First-principles data

Task: estimate the r²SCAN+rVV10 result for C3H6N6O in P2_1/c.
Answer: average C Bader charge 0.73 e, average H Bader charge 0.10 e, average O Bader charge -0.54 e and average N Bader charge -0.37 e

Q: What does r²SCAN+U give for FeNa4O3 in Cc?
A: The second-order elastic constant C11 is 79.3 GPa, the second-order elastic constant C12 is 40.1 GPa, the second-order elastic constant C13 is 35.3 GPa, the second-order elastic constant C22 is 93.5 GPa, the second-order elastic constant C23 is 33.0 GPa and the second-order elastic constant C33 is 76.2 GPa.

Task: estimate the r²SCAN result for In8FeLa2 in P4/mmm.
Answer: n(In 5s) per atom summed over filled states 1.1, occupied In 5s band center relative to the Fermi level -5.34 eV, n(In 5p) per atom summed over filled states 1.9 and occupied In 5p band center relative to the Fermi level -2.75 eV

Task: estimate the r²SCAN result for Sn3Li14Rb2O14 in Immm.
Answer: average Bader volume of Rb 24.0 Å^3, average Bader volume of Li 2.9 Å^3, average Bader volume of Sn 10.2 Å^3 and average Bader volume of O 16.3 Å^3

Q: What does r²SCAN give for RhZn3 in I4/mmm?
A: The Rh–Zn nearest-neighbor distance is 2.64 Å and the first-neighbor distance r(Zn–Zn) is 2.64 Å.

Q: What does r²SCAN+rVV10 shifted to the HSE06 gap give for AuO2F in C222_1?
A: The calculated absorption onset relative to the band gap is 0.39 eV, the direct absorption onset at α = 10 μm⁻¹ is 2.38 eV, the 589 nm absorption coefficient due to k-conserving transitions is 0.00 per μm and the photovoltaic efficiency limit of a 0.5 μm film from direct optical transitions is 13.7 %.

Q: What does HSE06 give for TiScMgS4 in Imma?
A: The max abs(m) in Ti atomic spheres is 0.82 μ_B.

Task: estimate the HSE06 result for MnAgIO6 in P312.
Answer: calculated band gap 1.9 eV

Task: estimate the r²SCAN result for AlPt4Mg2La in R-3m.
Answer: Pt–Al nearest-neighbor distance 2.53 Å, Mg–Pt nearest-neighbor distance 2.61 Å and La–Pt nearest-neighbor distance 3.14 Å

Q: What does r²SCAN give for CrMo2V3 in Cmmm?
A: The V–Cr nearest-neighbor distance is 2.57 Å and the V–Mo nearest-neighbor distance is 2.61 Å.

Q: What does r²SCAN give for ZrHfCa2N4 in P2/m?
A: The average Ca Bader charge is 1.43 e, the average Hf Bader charge is 2.37 e, the average Zr Bader charge is 2.32 e and the average N Bader charge is -1.89 e.

Task: estimate the r²SCAN result for Pu3CeNa4S8 in R-3m.
Answer: magnetic moment per atom 1.0 Bohr magnetons per atom

Task: estimate the r²SCAN result for Zn4Pd4Hf3 in Immm.
Answer: density of states at the Fermi energy including spin-orbit interaction 0.60 per eV per atom

Task: estimate the r²SCAN result for CaRhBN in P4/nmm.
Answer: orbital-resolved DOS at EF for Ca 3d (eV⁻¹ per Ca atom) 0.036, orbital-resolved DOS at EF for Rh 4d (eV⁻¹ per Rh atom) 0.67, orbital-resolved DOS at EF for B 2p (eV⁻¹ per B atom) 0.074 and orbital-resolved DOS at EF for N 2p (eV⁻¹ per N atom) 0.071

Task: estimate the r²SCAN result for Ti4ZrSr5O15 in P4/mmm.
Answer: conduction-band effective mass parallel to the ab plane 0.47 m0

Q: What does r²SCAN+rVV10 give for BiTm2Na3Se6 in C2/m?
A: The electron DOS mass mde is 1.1 m0, the 300 K effective density of conduction-band states NC is 3e+19 cm^-3, the energy of the next conduction band above the lowest one is 0.08 eV, the effective mass of holes is 1.3 m0, the valence-band density-of-states effective mass is 5.0 m0 and the VB effective density of states at 300 K is 2.8e+20 cm^-3.

Task: estimate the r²SCAN result for Ga3Ag2Mg2 in C2/m.
Answer: reflectivity at 450 nm 74 %, reflectivity at 550 nm 72 %, reflectivity at 633 nm 72 % and reflectivity at 650 nm 72 %

Q: What does r²SCAN+rVV10 give for PuK2Cl5 in Pnma?
A: The local magnetic moment on Pu is 4.72 μ_B.

Q: What does r²SCAN+rVV10 give for PaRbCl14 in P1?
A: The E_VBM − E_VBM(opposite spin) is 0.00 eV and the opposite-spin conduction band edge above the CBM is 1.91 eV.

Q: What does r²SCAN give for MnPd2Zn in I4/mmm (remark: metallic, and in good metals electrons carry most of the heat)?
A: The Pugh's ratio B/G is 2.43, the longitudinal wave speed cL is 4.92 km/s, the sound velocity vT (shear mode) is 2.54 km/s, the average elastic wave velocity vm is 2.84 km/s, the Debye characteristic temperature is 348 K and the glass limit of κ_lat is 0.94 W m⁻¹ K⁻¹.

Q: What does r²SCAN+U give for V2TiLi3O6 in P-1?
A: The electron DOS mass mde is 2.9 m0, the 300 K effective density of conduction-band states NC is 1.3e+20 cm^-3, the splitting between the lowest CB and the next like-spin CB is 0.41 eV, the effective mass of holes is 10 m0, the valence-band density-of-states effective mass is 7.4 m0 and the VB effective density of states at 300 K is 5e+20 cm^-3.

Task: estimate the r²SCAN result for Ga4As3N in P-43m (remark: metallic, and in good metals electrons carry most of the heat).
Answer: Pugh's ratio B/G 1.68, longitudinal wave speed cL 5.34 km/s, sound velocity vT (shear mode) 3.08 km/s, average elastic wave velocity vm 3.42 km/s, Debye characteristic temperature 379 K and glass limit of κ_lat 0.89 W m⁻¹ K⁻¹

Task: estimate the r²SCAN result for In2O7Te2 in C2/c.
Answer: hole effective mass along b 1.9 m0, effective hole mass along a direction 7° from the a axis 2.0 m0 and effective mass of holes at 7° to the ab-plane normal 3.3 m0

Q: What does r²SCAN give for InPd4Sc in C2/m?
A: The average Bader volume of Sc is 10.1 Å^3, the average Bader volume of Pd is 18.1 Å^3 and the average Bader volume of In is 16.1 Å^3.